formula	case	functional	remark	result
HCO adsorbed on the Mo(110) surface precovered with 5.3 × 10^14 Br atoms/cm²	1.12 nm² cell	RPBE//rev-vdW-DF2	the same calculation in rev-vdW-DF2 missed its lab check on clean surfaces; the layer rearranges into a higher form than its reference, and a lower one may exist	reaction energy to form it from the gases CH4, H2O and H2 1.55 eV; adsorption energy penalty vs. the clean surface (positive = weaker binding) 0.60 eV
Ru(cyclo[C(CH(CH2)(CH3))CHCHC(CH3)CHCH]) adsorbed on Ru(10-15)	-	RPBE//rev-vdW-DF2	the same calculation in rev-vdW-DF2 missed its lab check	formation energy relative to Ru(s), CH4(g) and H2(g) 9.79 eV
F on O's site in amorphous In-Ga-Zn oxide (In:Ga:Zn = 2:1:3)	at an O site originally bonded to Zn at 1.94 Å, Zn at 1.97 Å, In at 2.12 Å, In at 2.27 Å, Fermi level at the conduction band minimum, against ½F2 and ½O2	DD-PBE0	a learned potential made the glass; not checked against measurements; one site in one model; the ion has left its site, so it's more like an interstitial near a neutral vacancy	E_f (q = -1) -0.22 eV
SiH3 adsorbate on the silicon-terminated (112) face of tetragonal-phase MoSi2	-	r2SCAN+rVV10//rev-vdW-DF2	the same calculation in rev-vdW-DF2 missed its lab check	E_f (vs. SiH4(g), H2(g)) -0.85 eV
interstitial F in amorphous In-Ga-Zn oxide (In:Ga:Zn = 1:1:4)	at a site where it rests at charge -1 as a fluoride ion, with F bonded to Zn at 1.92 Å, In at 2.11 Å, Fermi level at the conduction band minimum, against ½F2	HSE06	a learned potential made the glass; not checked against measurements; one site in one model	E_f (q = -1) -2.96 eV
Rh(CH3C(O)CHC(CH2)O)(acac)2 adsorbed on Rh(111) precovered with 23.5 B per nm²	1.57 nm² cell, acac: acetylacetonate	optB88-vdW//rev-vdW-DF2	the same calculation in rev-vdW-DF2 missed its lab check on clean surfaces; the surface itself rearranges; the layer rearranges into a higher form than its reference, and a lower one may exist; the layer has a lower arrangement that the search missed; the search may have missed a lower arrangement of the layer	formation energy (reference phases: Rh(s), CH4(g), H2O(g), H2(g)) 12.19 eV; adsorption energy penalty vs. the clean surface (positive = weaker binding) -0.83 eV
oxygen interstitial defect in a-In-Zn-O, In/Zn = 1/3	at a site where it rests at charge 0 as a peroxide ion, with O bonded to Zn at 1.98 Å, In at 2.18 Å, and O bonded to Zn at 1.94 Å, Zn at 2.08 Å, In at 2.27 Å, Fermi level at the conduction band minimum, against ½O2	DD-PBE0	a learned potential made the glass; not checked against measurements, and a related check on crystals missed; a single hole may be bound too weakly; one site in one model	E_f (q = -1) 0.29 eV
ScCp adsorbed on Al/Sc-terminated Al3Sc(111) precovered with 13.8 Al per nm²	1.16 nm² cell	optB88-vdW//rev-vdW-DF2	the same calculation in rev-vdW-DF2 missed its lab check on clean surfaces	formation energy relative to Sc(s), CH4(g) and H2(g) 3.76 eV; adsorption energy penalty vs. the clean surface (positive = weaker binding) 0.24 eV
a C vacancy near the interface of SiO2 on the polar faces of 4H-SiC	1.3 Å into the 4H-SiC from interface 1, the Si face, (0001), of 4H-SiC against SiO2, at a site bonded to 4 Si, Fermi level at the VBM of 4H-SiC, against graphite	HISS	one site in one model; the defect moves or rebonds away from this site; not checked against measurements	E_f (q = +2) 1.24 eV; E_f (q = +1) 3.01 eV
interstitial O in amorphous In-Ga-Zn oxide (In:Ga:Zn = 2:3:1)	at a site where it rests at charge 0 as a peroxide ion, with O bonded to Ga at 1.95 Å, In at 2.11 Å, and O bonded to Ga at 2.09 Å, In at 2.17 Å, In at 2.27 Å, Fermi level at the conduction band minimum, against ½O2	r²SCAN	a learned potential made the glass; not checked against measurements, and a related check on crystals missed; one site in one model	E_f (q = 0) 0.71 eV; E_f (q = -2) -1.31 eV
N_O in amorphous In-Ga-Zn-O (In:Ga:Zn = 4:2:3)	at an O site originally bonded to Zn at 1.94 Å, In at 2.12 Å, In at 2.24 Å, In at 2.28 Å, Fermi level at the conduction band minimum, against ½N2 and ½O2	HSE06	a learned potential made the glass; not checked against measurements, and a related check on crystals missed; a single hole may be bound too weakly; one site in one model	E_f (q = 0) 4.82 eV
Si vacancy defect near the (110) Si/SiO2 interface	2.9 Å into the Si from interface 1, at a site bonded to 4 Si, Fermi level at the VBM of Si, against Si	HISS	one site in one model; not checked against measurements	E_f (q = 0) 4.18 eV; E_f (q = -1) 5.13 eV